DFT results

According to ωB97M-V//ωB97X-D3(BJ), the gas-phase dissociative ionization e⁻ + Fe(dmbd) → Fe + dmbd⁺ + 2 e⁻ (dmbd: 2,3-dimethylbutadiene) (remark: not checked against measurements) has a thermochemical onset at 0 K of 9.04 eV.
At the B2GP-PLYP-D3(BJ)//ωB97X-D3(BJ) level, dissociative electron attachment to gas-phase Si(SiH3)3 producing Si(SiH3)2⁻ and SiH3 (remark: not checked against measurements) shows a thermochemical onset at 0 K of 0.72 eV.
At the PBE0-D3(BJ)//ωB97X-D3(BJ) level, the gas-phase dissociative ionization e⁻ + Zr(OEt)3 → Zr(OEt)2⁺ + OEt + 2 e⁻ (remark: not checked against measurements; a structure keeps a stray imaginary mode) shows a thermochemical onset at 0 K of 10.58 eV.
According to CCSD(T)//ωB97X-D3(BJ), the process SiHBr2I(g) + e⁻ → SiHBr2(g) + I⁺(g) + 2e⁻ (remark: not checked against measurements) has a thermochemical onset at 0 K of 13.28 eV.
At the r2SCAN-D4//ωB97X-D3(BJ) level, the gas-phase ion-pair formation e⁻ + SiMe2Et → SiMeEt⁺ + CH3⁻ + e⁻ (remark: not checked against measurements) shows a thermochemical onset at 0 K of 10.28 eV.
At the r2SCAN-D4//ωB97X-D3(BJ) level, the gas-phase reaction e + Ni(PF3)2 → PF3⁺ + Ni(PF3) + 2e (remark: not checked against measurements) shows a thermochemical onset at 0 K of 12.96 eV.
According to PBE0-D3(BJ)//ωB97X-D3(BJ), the gas-phase dissociative ionization e⁻ + MoMe3 → MoMe2 + CH3⁺ + 2 e⁻ (remark: not checked against measurements) has a thermochemical onset at 0 K of 12.44 eV.
At the PBE0-D3(BJ)//ωB97X-D3(BJ) level, the reaction SiCl(NH2)(g) + e⁻ → SiCl⁺(g) + NH2⁻(g) + e⁻ (remark: not checked against measurements) shows a thermochemical onset at 0 K of 11.28 eV.
According to ωB97M-V//ωB97X-D3(BJ), the reaction GeH2(NH2)(g) + e⁻ → GeH(NH2)⁻(g) + H(g) (remark: not checked against measurements) has a thermochemical onset at 0 K of 1.54 eV.
At the r2SCAN-D4//ωB97X-D3(BJ) level, the gas-phase dissociative electron attachment e⁻ + CHF2Br → CHFBr + F⁻ (remark: not checked against measurements) shows a thermochemical onset at 0 K of 1.61 eV.
According to B2GP-PLYP-D3(BJ)//ωB97X-D3(BJ), the reaction SiH2(NCO)(g) + e⁻ → SiH(NCO)⁺(g) + H(g) + 2e⁻ (remark: not checked against measurements) has a thermochemical onset at 0 K of 11.22 eV.
According to B2GP-PLYP-D3(BJ)//ωB97X-D3(BJ), the gas-phase dissociative electron attachment e⁻ + Ru(CO)4(thf) → Ru(CO)3(thf)⁻ + CO (thf: tetrahydrofuran) (remark: not checked against measurements) has a thermochemical onset at 0 K of 0.15 eV.